Simulation summary

CsMg4Sb3 [P4/mmm], under 2 GPa pressure
functional: HISS+SOC
calculated minimum direct band gap: 1.416 eV

ZrWN [P31m], at the lattice parameters of TiWN
functional: HSEsol
calculated E_g: 0.00 eV

Cs2ZrBr5I [I4mm]
functional: DFT-PBEsol
minimum optical phonon frequency ω_min at the Γ point (imaginary modes negative): 20.94 cm-1
direction-averaged optical dielectric constant: 3.793
long-wavelength index of refraction (isotropic average): 1.948
refractive index difference n_e − n_o: 0.043

NaAgCaSnS4 [I-4]
functional: DFT (r2SCAN)
E_f: -1.05 eV per atom

RbLiCu2Br4 [I222]
functional: DFT (r2SCAN)
volume per atom: 29.6 A^3/atom

titanium orthosilicate [Cmmm]
functional: PET-OMAD-S (machine-learned potential)
bulk modulus K: 247 GPa

Zr2IrNi3 [R-3m]
functional: TM
DOS within ~0.2 eV of E_F: 0.874 states/eV per atom

PdRh2Zn [I-4m2]
functional: DFT (r2SCAN)
E_f: -0.19 eV per atom

L12 FePd3 [Pm-3m]
functional: SevenNet-l3i5 (machine-learned potential)
volume per atom: 14.8 A^3/atom

InSnBi [F-43m]
functional: DFT-PBEsol
DOS within ~0.2 eV of E_F: 0.380 states/eV per atom
average v_F: 6.949 10⁵ m/s
elastic stiffness constant C11: 45.05 GPa
elastic stiffness constant C12: 37.65 GPa
elastic stiffness constant C44: -1.09 GPa

Hf3V2In [Cmmm]
functional: DFT-PBEsol
DOS within ~0.2 eV of E_F: 1.250 states/eV per atom
spin polarisation near the Fermi level: -24.35 %
G_VRH: 34.30 GPa
modulus of elasticity (Hill average): 93.78 GPa
largest local spin magnetic moment μ_spin: 1.260 μ_B
Voigt-Reuss-Hill Poisson ratio ν_VRH: 0.367

MgCd7SSe7 [P3m1]
functional: mBEEF
calculated E_g: 1.43 eV

Ga2Al3PSb4 [R3m]
functional: DFT-PBEsol
remark: without LO-TO splitting
highest-frequency Γ mode without LO–TO splitting: 412 cm-1

Cu5Si [R32]
functional: MACE-MPA-0 (machine-learned potential)
volume per atom: 12.0 A^3/atom

Ba2In2AgAuSe2Te4 [Amm2]
functional: DFT (r2SCAN)
remark: doubtful: it includes the strain energy of another functional's geometry
E_f: -0.89 eV per atom

Be4Se3O [Amm2]
functional: hybrid DFT (HSE06)
calculated minimum direct band gap: 1.851 eV

MgAl2Se4 [R-3m]
functional: PET-OMat-S+D3(BJ) (machine-learned potential)
relative energy vs. the P-42m polymorph: 2.86 meV atom⁻¹

Cu2AgAl3 [P4/mmm]
functional: DFT-PBEsol
Drude plasma energy ħω_p averaged over directions: 7.624 eV
unscreened plasma energy in the basal plane: 7.452 eV
direction-averaged ρλ: 8.493 10⁻¹⁶ Ω m²
basal-plane ρλ: 8.921 10⁻¹⁶ Ω m²

Al3BP3As [Pmm2], under biaxial strain of -0.5% in the (001) plane
functional: DFT (LDA)
calculated minimum direct band gap: 0.683 eV

LaY2Al9 [R-3m]
functional: DFT-PBEsol
bulk modulus K: 80 GPa

LaOsSi3 [I4mm], -3% biaxial strain in the (001) plane
functional: DFT-PBEsol
DOS within ~0.2 eV of E_F: 0.380 states/eV per atom
strain energy: 23.43 meV atom⁻¹
avg. in-plane stress (+ = tension): -7.359 GPa

Ga2GeSe [I-42d], under 8 GPa pressure
functional: hybrid DFT (HSE06)
minimum optical phonon frequency ω_min at the Γ point (imaginary modes negative): 55.74 cm-1

B3GaAlSb5 [R3m]
functional: AM05
remark: doubtful: it includes the strain energy of another functional's geometry
E_f: 0.36 eV per atom

BeHF [I212121], -3% biaxial strain in the (100) plane
functional: r²SCANh
calculated minimum direct band gap: 8.033 eV